Simulation summary

Task: estimate the DFT-PBEsol result for tetragonal SrScP (P4/nmm).
Answer: elastic tensor component C33 30.51 GPa, elastic tensor component C44 15.90 GPa, Poisson's ratio from the Hill-averaged bulk and shear moduli 0.183, longitudinal sound velocity v_l (polycrystalline) 4.154 km/s, isotropic aggregate V_S 2.588 km/s and Debye characteristic temperature from elastic data 282.6 K

Q: What does DFT-PBEsol give for tetragonal CrCuAl (P4/nmm)?
A: The elastic tensor component C33 is 242.3 GPa, the elastic tensor component C44 is 114.8 GPa, the Poisson's ratio from the Hill-averaged bulk and shear moduli is 0.269, the longitudinal sound velocity v_l (polycrystalline) is 6.799 km/s, the isotropic aggregate V_S is 3.819 km/s and the Debye characteristic temperature from elastic data is 550.0 K.

Q: What does DFT-PBEsol give for rhombohedral ordered In₀.₈Ga₀.₂As₀.₂Sb₀.₈ (R3m)?
A: The elastic tensor component C33 is 87.69 GPa, the elastic tensor component C44 is 20.33 GPa, the Poisson's ratio from the Hill-averaged bulk and shear moduli is 0.290, the empirically predicted hardness H_V is 3.395 GPa, the longitudinal sound velocity v_l (polycrystalline) is 3.673 km/s and the isotropic aggregate V_S is 1.996 km/s.

Q: What does DFT-PBEsol give for tetragonal Hf₄AlP (I422)?
A: The elastic tensor component C33 is 272.0 GPa, the elastic tensor component C44 is 107.9 GPa, the Poisson's ratio from the Hill-averaged bulk and shear moduli is 0.230, the longitudinal sound velocity v_l (polycrystalline) is 4.741 km/s, the isotropic aggregate V_S is 2.807 km/s and the Debye characteristic temperature from elastic data is 351.0 K.

Task: estimate the DFT-PBEsol result for tetragonal Rb₂OsO₄ (I4̄2m).
Answer: elastic tensor component C33 19.50 GPa, elastic tensor component C44 2.18 GPa, Poisson's ratio from the Hill-averaged bulk and shear moduli 0.399, longitudinal sound velocity v_l (polycrystalline) 2.233 km/s, isotropic aggregate V_S 0.917 km/s and Debye characteristic temperature from elastic data 106.3 K

Task: estimate the DFT-PBEsol result for tetragonal Mg₅Sc₄ (I4/mmm).
Answer: elastic tensor component C33 69.41 GPa, elastic tensor component C44 44.30 GPa and Poisson's ratio from the Hill-averaged bulk and shear moduli 0.341

Task: estimate the DFT-PBEsol result for hexagonal Au₂Ag₇ (P6̄2m).
Answer: elastic tensor component C33 220.0 GPa, elastic tensor component C44 13.54 GPa, Poisson's ratio from the Hill-averaged bulk and shear moduli 0.399, longitudinal sound velocity v_l (polycrystalline) 3.619 km/s, isotropic aggregate V_S 1.485 km/s and Debye characteristic temperature from elastic data 195.1 K

Q: What does DFT-PBEsol give for monoclinic Ca₃Pd₂Au₇ (C2/m) (remark: doubtful: it relaxed to a cell whose proportions differ from the given one's by over 8%)?
A: The elastic tensor component C33 is 173.1 GPa, the elastic tensor component C44 is 31.19 GPa, the Poisson's ratio from the Hill-averaged bulk and shear moduli is 0.344, the longitudinal sound velocity v_l (polycrystalline) is 3.704 km/s, the isotropic aggregate V_S is 1.805 km/s and the Debye characteristic temperature from elastic data is 223.3 K.

Task: estimate the DFT-PBEsol result for Ta2NbAl2 (P4/mbm).
Answer: elastic tensor component C33 267.8 GPa, elastic tensor component C44 137.1 GPa, Poisson's ratio from the Hill-averaged bulk and shear moduli 0.250, longitudinal sound velocity v_l (polycrystalline) 5.620 km/s, isotropic aggregate V_S 3.246 km/s and Debye characteristic temperature from elastic data 420.1 K

Task: estimate the DFT-PBEsol result for tetragonal Ta₄Ir₅Zn (P4/mmm).
Answer: elastic tensor component C33 404.6 GPa, elastic tensor component C44 142.4 GPa, Poisson's ratio from the Hill-averaged bulk and shear moduli 0.326, longitudinal sound velocity v_l (polycrystalline) 4.724 km/s, isotropic aggregate V_S 2.398 km/s and Debye characteristic temperature from elastic data 322.9 K

Q: What does DFT-PBEsol give for tetragonal MgY₂MnB (P4/mmm)?
A: The elastic tensor component C33 is 172.7 GPa, the elastic tensor component C44 is 37.91 GPa, the largest local magnetic moment (spin contribution) is 2.310 Bohr magnetons, the Poisson's ratio from the Hill-averaged bulk and shear moduli is 0.227, the longitudinal sound velocity v_l (polycrystalline) is 5.521 km/s and the isotropic aggregate V_S is 3.281 km/s.

Task: estimate the DFT-PBEsol result for CsAcS2 (R3m).
Answer: elastic tensor component C33 58.90 GPa, elastic tensor component C44 12.58 GPa, Poisson's ratio from the Hill-averaged bulk and shear moduli 0.294, longitudinal sound velocity v_l (polycrystalline) 3.333 km/s, isotropic aggregate V_S 1.801 km/s and Debye characteristic temperature from elastic data 185.1 K

Task: estimate the DFT-PBEsol result for rhombohedral Sc₄PtCu₂Ga (R3̄m).
Answer: elastic tensor component C33 193.0 GPa, elastic tensor component C44 42.00 GPa, Poisson's ratio from the Hill-averaged bulk and shear moduli 0.317, longitudinal sound velocity v_l (polycrystalline) 4.912 km/s, isotropic aggregate V_S 2.543 km/s and Debye characteristic temperature from elastic data 328.6 K

Task: estimate the DFT-PBEsol result for Sc3Cu7Zn2 (R-3m).
Answer: elastic tensor component C33 211.2 GPa, elastic tensor component C44 46.45 GPa and Poisson's ratio from the Hill-averaged bulk and shear moduli 0.325

Task: estimate the DFT-PBEsol result for tetragonal ordered Ta₀.₅Nb₀.₅W₂Mo (P4̄m2).
Answer: elastic tensor component C33 480.7 GPa, elastic tensor component C44 110.2 GPa and Poisson's ratio from the Hill-averaged bulk and shear moduli 0.306

Task: estimate the DFT-PBEsol result for rhombohedral CaZn₂TeO₆ (R3).
Answer: elastic tensor component C33 193.4 GPa, elastic tensor component C44 50.08 GPa, Poisson's ratio from the Hill-averaged bulk and shear moduli 0.331, longitudinal sound velocity v_l (polycrystalline) 6.120 km/s, isotropic aggregate V_S 3.076 km/s and Debye characteristic temperature from elastic data 450.9 K

Q: What does DFT-PBEsol give for tetragonal Cs₂NiPdC₄N₄Br₂ (I4/mmm)?
A: The elastic tensor component C33 is 28.74 GPa, the elastic tensor component C44 is 2.28 GPa, the highest Γ-point phonon frequency of the simulation cell is 2215 cm-1, the largest local magnetic moment (spin contribution) is 1.412 Bohr magnetons, the mixing energy relative to CsNiC₂N₂Br and CsPdC₂N₂Br in the I4/mmm structure is -8.912 meV atom⁻¹ and the Poisson's ratio from the Hill-averaged bulk and shear moduli is 0.341.

Q: What does DFT-PBEsol give for trigonal Rb₂LiIrH₆ (P3̄m1)?
A: The elastic tensor component C33 is 63.94 GPa, the elastic tensor component C44 is 4.30 GPa and the Poisson's ratio from the Hill-averaged bulk and shear moduli is 0.250.

Q: What does DFT-PBEsol give for tetragonal Ti₂CuH₂ (I4/mmm)?
A: The elastic tensor component C33 is 169.6 GPa, the elastic tensor component C44 is 46.51 GPa and the Poisson's ratio from the Hill-averaged bulk and shear moduli is 0.415.

Q: What does DFT-PBEsol give for tetragonal Ru₂Ni₂Cu (I4/mmm)?
A: The elastic tensor component C33 is 313.1 GPa, the elastic tensor component C44 is 169.5 GPa, the Poisson's ratio from the Hill-averaged bulk and shear moduli is 0.274, the longitudinal sound velocity v_l (polycrystalline) is 6.297 km/s, the isotropic aggregate V_S is 3.512 km/s and the Debye characteristic temperature from elastic data is 511.1 K.

Task: estimate the DFT-PBEsol result for YNi2Cu4 (I4/mmm).
Answer: elastic tensor component C33 270.1 GPa, elastic tensor component C44 50.35 GPa, Poisson's ratio from the Hill-averaged bulk and shear moduli 0.337, longitudinal sound velocity v_l (polycrystalline) 5.120 km/s, isotropic aggregate V_S 2.539 km/s and Debye characteristic temperature from elastic data 360.0 K

Task: estimate the DFT-PBEsol result for rhombohedral Ca₃La₂ (R3̄m).
Answer: elastic tensor component C33 46.50 GPa, elastic tensor component C44 8.36 GPa, Poisson's ratio from the Hill-averaged bulk and shear moduli 0.294, longitudinal sound velocity v_l (polycrystalline) 3.181 km/s, isotropic aggregate V_S 1.718 km/s and Debye characteristic temperature from elastic data 169.9 K

Q: What does DFT-PBEsol give for hexagonal ScNi₆Si₆ (P6/mmm)?
A: The elastic tensor component C33 is 451.6 GPa, the elastic tensor component C44 is 97.17 GPa and the Poisson's ratio from the Hill-averaged bulk and shear moduli is 0.284.

Q: What does DFT-PBEsol give for rhombohedral In₂AuCoSb₂ (R3̄m)?
A: The elastic tensor component C33 is 129.5 GPa, the elastic tensor component C44 is 28.78 GPa, the Poisson's ratio from the Hill-averaged bulk and shear moduli is 0.354, the longitudinal sound velocity v_l (polycrystalline) is 3.722 km/s, the isotropic aggregate V_S is 1.770 km/s and the Debye characteristic temperature from elastic data is 212.0 K.

Task: estimate the DFT-PBEsol result for Mg6Y2Zr (P6/mmm).
Answer: elastic tensor component C33 77.45 GPa, elastic tensor component C44 18.94 GPa, Poisson's ratio from the Hill-averaged bulk and shear moduli 0.249, longitudinal sound velocity v_l (polycrystalline) 5.108 km/s, isotropic aggregate V_S 2.955 km/s and Debye characteristic temperature from elastic data 338.7 K

Task: estimate the DFT-PBEsol result for trigonal V₄In₂CN (P3̄m1).
Answer: elastic tensor component C33 290.3 GPa, elastic tensor component C44 107.8 GPa, Poisson's ratio from the Hill-averaged bulk and shear moduli 0.252, longitudinal sound velocity v_l (polycrystalline) 6.414 km/s, isotropic aggregate V_S 3.696 km/s and Debye characteristic temperature from elastic data 521.3 K

Task: estimate the DFT-PBEsol result for rhombohedral Hf₂Nb₂Ti₃C₇ (R3̄m).
Answer: elastic tensor component C33 518.1 GPa, elastic tensor component C44 213.2 GPa and Poisson's ratio from the Hill-averaged bulk and shear moduli 0.204

Task: estimate the DFT-PBEsol result for rhombohedral LaPt₄CuGa₂ (R3̄m).
Answer: elastic tensor component C33 188.7 GPa, elastic tensor component C44 35.22 GPa and Poisson's ratio from the Hill-averaged bulk and shear moduli 0.380

Q: What does DFT-PBEsol give for rhombohedral Sr₃Bi₂ (R3̄c)?
A: The elastic tensor component C33 is 24.02 GPa, the elastic tensor component C44 is 8.88 GPa, the Poisson's ratio from the Hill-averaged bulk and shear moduli is 0.354, the longitudinal sound velocity v_l (polycrystalline) is 2.606 km/s, the isotropic aggregate V_S is 1.238 km/s and the Debye characteristic temperature from elastic data is 116.8 K.

Task: estimate the DFT-HSE06 result for tetragonal YScZnIn (P4₂/mmc).
Answer: elastic tensor component C33 85.65 GPa, elastic tensor component C44 64.03 GPa, Poisson's ratio from the Hill-averaged bulk and shear moduli 0.267, longitudinal sound velocity v_l (polycrystalline) 4.533 km/s, isotropic aggregate V_S 2.557 km/s and Debye characteristic temperature from elastic data 298.4 K

Task: estimate the DFT-PBEsol result for Y4Sc3 (I4/mmm).
Answer: elastic tensor component C33 61.25 GPa, elastic tensor component C44 34.58 GPa, Poisson's ratio from the Hill-averaged bulk and shear moduli 0.282, longitudinal sound velocity v_l (polycrystalline) 4.284 km/s, isotropic aggregate V_S 2.360 km/s and Debye characteristic temperature from elastic data 259.0 K

Task: estimate the DFT-PBEsol result for tetragonal Zr₂Nb₂CN (P4mm).
Answer: elastic tensor component C33 301.5 GPa, elastic tensor component C44 63.41 GPa and Poisson's ratio from the Hill-averaged bulk and shear moduli 0.308